1. Ca2MnRh3 (R-3m), Mn_Rh^{0} center, 36-atom simulation cell, with respect to the elemental phases: PBEsol ΔEf 1.07 eV
2. Ni3InSnSe2 (R-3m), Se_i^{0} center, 28-atom simulation cell, with respect to the elemental phases: optB88-vdW (remark: doubtful: it includes the strain energy of another functional's geometry) ΔEf 3.42 eV
3. CdZn2STe2 (C222), Cu_i^{0} center, 24-atom simulation cell, with respect to the elemental phases: r2SCAN ΔEf 1.25 eV
4. Pd9Ag2Sn (P4/mmm), neutral He interstitial, 24-atom cell, from the pure elements: r2SCAN ΔEf 3.27 eV
5. InAl5P6 (C222), P_Al^{0} center (site 2 of 3), 24-atom simulation cell, with respect to the elemental phases: PBEsol ΔEf 2.78 eV
6. La2Rh3AlSi4 (P-4m2), Va_Rh^{0} center (5-fold site), 30-atom simulation cell, with respect to the elemental phases: LAK (remark: doubtful: it includes the strain energy of another functional's geometry) ΔEf 2.13 eV
7. BaRhCu2 (R3m), Rh_Cu^{0} center (site 2 of 2), 32-atom simulation cell, with respect to the elemental phases: PET-OMAD-S (machine-learned potential) ΔEf 0.17 eV
8. La2Pd3RuGe4 (P-4m2), Ru_Pd^{0} center (5-fold site), 30-atom simulation cell, with respect to the elemental phases: PET-OMat-S (machine-learned potential) ΔEf 0.89 eV
9. GdSiO (C2/m), Va_Si^{0} center, 24-atom simulation cell, with respect to the elemental phases: SevenNet-0 (machine-learned potential) ΔEf 1.37 eV
10. PbCd5S3Se3 (Cm), Va_Cd^{0} center (site 3 of 5), 36-atom simulation cell, with respect to the elemental phases: PBEsol ΔEf 2.86 eV
11. Li2MgGeTe4 (I-4), Va_Li^{0} center (site 2 of 2), 32-atom simulation cell, with respect to the elemental phases: PBEsol ΔEf 2.54 eV
12. SrCaZn2Si2 (P-3m1), Si_i^{0} center, 24-atom simulation cell, with respect to the elemental phases: OFR2 (remark: doubtful: it includes the strain energy of another functional's geometry) ΔEf 2.00 eV
13. CdZn5S5Te (P3m1), Va_S^{0} center (site 5 of 5), 36-atom simulation cell, with respect to the elemental phases: r2SCAN ΔEf 4.09 eV
14. BaSbAs2 (C2/m), Va_Ba^{0} center, 32-atom simulation cell, with respect to the elemental phases: HSE06 (remark: doubtful: it includes the strain energy of another functional's geometry) ΔEf 4.21 eV
15. C15 CaRh2, N_i^{0} center, 24-atom cell, Ca-rich growth conditions: optB88-vdW (remark: doubtful: it includes the strain energy of another functional's geometry) ΔEf 0.29 eV
16. In8Te2Se3S3, Se_In^{0} center (site 7 of 8) in a sheet, 32-atom simulation cell, with respect to the elemental phases: r2SCAN (remark: doubtful: the cell, or its vacuum, may be too small for this result) ΔEf 2.07 eV
17. CuAl5 (P-6m2), Cu_Al^{0} center (site 2 of 3), 24-atom cell, Cu-rich growth conditions: r2SCAN ΔEf -0.07 eV
18. Sc3GaAl2N6 (P-3m1), Va_Sc^{0} center (site 1 of 2), 48-atom simulation cell, with respect to the elemental phases: N12 (remark: doubtful: it includes the strain energy of another functional's geometry) ΔEf 8.52 eV
19. Sc7In (Fm-3m), Va_Sc^{0} center (next to 12 Sc), 32-atom cell, Sc-rich growth conditions: HSE06 (remark: doubtful: it includes the strain energy of another functional's geometry) ΔEf 2.38 eV
20. Sr2Au3CuGa4 (C222), Va_Au^{0} center (4-fold site), 30-atom simulation cell, with respect to the elemental phases: AM05 (remark: doubtful: it includes the strain energy of another functional's geometry) ΔEf 1.10 eV
21. ZrTiGe2O8 (Cm), neutral H interstitial, 36-atom cell, from the pure elements: MS1 (remark: doubtful: it includes the strain energy of another functional's geometry) ΔEf 0.82 eV
22. YNiGe (Pnma), Ni_Ge^{0} center, 24-atom simulation cell, with respect to the elemental phases: r²SCAN+rVV10 ΔEf 2.05 eV
23. La5Pd2Au (I4/mcm), Va_Au^{0} center, 32-atom simulation cell, with respect to the elemental phases: PET-MAD-S 1.6 (machine-learned potential) (remark: doubtful: it relaxed to a cell whose proportions differ from the given one's by over 8%) ΔEf 2.88 eV
24. Ge3P4 (P-43m), Va_P^{0} center, 28-atom cell, Ge-rich growth conditions: r2SCAN ΔEf 1.85 eV
25. Zr6NbC7 (R-3m), Va_C^{0} center (site 4 of 4), 42-atom simulation cell, with respect to the elemental phases: HSE06 (remark: doubtful: it includes the strain energy of another functional's geometry) ΔEf 0.79 eV
26. Sr3Zn8Ga3 (P-1), Va_Zn^{0} center (8-fold site), 28-atom simulation cell, with respect to the elemental phases: r2SCAN (remark: doubtful: a label or description may not fit the structure that was computed) ΔEf 0.85 eV
27. LaBiRu2O6 (Imm2), neutral O vacancy (site 3 of 3), 30-atom cell, from the pure elements: SevenNet-0 (machine-learned potential) ΔEf 3.83 eV
28. Ta2Pd9Zn (P4/mmm), Zn_Pd^{0} center (site 2 of 4), 24-atom simulation cell, with respect to the elemental phases: r2SCAN ΔEf 1.36 eV
29. Si7Ge4Sn3 (Cm), Va_Si^{0} center (site 3 of 7), 42-atom simulation cell, with respect to the elemental phases: PET-OMAD-S (machine-learned potential) ΔEf 1.14 eV
30. tin sesquiselenide (Cc), Va_Se^{0} center (site 2 of 3), 30-atom cell, Se-rich growth conditions: r2SCAN ΔEf 0.93 eV
31. Zn6S3Se2Te (P3m1), Te_Zn^{0} center (site 4 of 6), 36-atom simulation cell, with respect to the elemental phases: BEEF-vdW (remark: doubtful: it includes the strain energy of another functional's geometry) ΔEf 3.78 eV
32. V4CrMn (P4/mmm), Va_V^{0} center (next to 1 Cr, 4 Mn and 9 V), 24-atom simulation cell, with respect to the elemental phases: r²SCAN+rVV10 ΔEf 4.12 eV